crystal, case, method, remark, ⁶⁷Zn quadrupole coupling constant (C_Q) [MHz], asymmetry parameter of the nuclear quadrupole interaction
amorphous InGaZnO4 cooled from the melt at 270 K/ps, "Zn atom (bonded to 4 O; 2.97 Å from the defect) at interstitial H (charge -1; as a hydroxyl; nearest metals Zn at 2.5 Å, Ga at 2.8 Å, In at 2.9 Å, Zn at 3.0 Å and Ga at 3.1 Å)", r2SCAN meta-GGA, "such values missed their lab check; a learned potential made the glass; metals trap two of the electrons, and in HSE06 such forms are almost never as stable as charge +1; includes a lasting rearrangement of the glass", 21.9, 0.82